Calculated properties

Crystal & Symmetry & System & Method & Remark & Result \\
\hline
Co3Al4 & R3m & - & PBEsol+DMFT & - & maximum dynamically screened moment of a d shell in the paramagnetic state 0.697 Bohr magnetons; largest equal-time local magnetic moment of any d shell 1.546 Bohr magnetons; quasiparticle mass enhancement 1/Z 1.947 \\
rhombohedral Cu$_{2}$MoBr$_{6}$ & R$\bar{3}$ & two-dimensional crystal, thickness 1 layer & rVV10 & - & electron work function 5.8 eV \\
tetragonal MgNb$_{2}$Ir$_{2}$(100) & P4/mbm & 3.8 Å slab & DFT (PBEsol) & - & DOS within ~0.2 eV of E$_{F}$ 1.461 states/eV per atom \\
tetragonal La$_{2}$MnZnN & P4/mmm & - & PBEsol+DMFT & - & maximum dynamically screened moment of a d shell in the paramagnetic state 3.462 Bohr magnetons; largest equal-time local magnetic moment of any d shell 3.652 Bohr magnetons \\
Zr5AgIn4 & P4/mmm & (101) surface, 9.2 Å film & DFT (PBEsol) & - & electron work function 3.8 eV \\
Pt6Cu5Al & Cmmm & (010) surface, 17.6 Å film & r2SCAN meta-GGA & - & surface energy per unit area 2.0 J/m^2 \\
hexagonal SrAg$_{2}$Al$_{3}$ & P6/mmm & Au-on-Ag substitution ($\mathrm{Au_{Ag}}$), 1 in every 12 substituted & r²SCAN+SOC & - & DOS within ~0.4 eV of E$_{F}$ 0.262 states/eV per atom \\
CdI2-type silicon disulfide & - & Se-on-S substitution ($\mathrm{Se_{S}}$), 1 in every 36 substituted & HSE06+D3(BJ) & - & calculated largest energy gap near the Fermi level 2.090 eV; calculated energy separation between the highest filled and lowest empty states 2.090 eV \\
orthorhombic CuPSe(001) & Pnma & 10.7 Å slab & HISS & doubtful: it includes the strain energy of another functional's geometry & surface energy per unit area 1.2 J/m^2 \\
tetragonal YSi$_{3}$ & I4/mmm & - & r2SCAN meta-GGA & - & length of lattice vector a 7.211 Å; lattice parameter c 10.86 Å \\
hexagonal MgFe$_{2}$(10$\bar{1}$0) & P6$_{3}$/mmc & 12.4 Å slab & MGGAC & - & calculated band gap 0.0 eV \\
monoclinic Cs$_{4}$AuHCl$_{2}$ & P2/m & Se-on-Cl substitution ($\mathrm{Se_{Cl}}$) (site 1 of 2), 1 in every 8 substituted & DFT (PBEsol) & - & ΔE$_{sub}$ 3.1 eV \\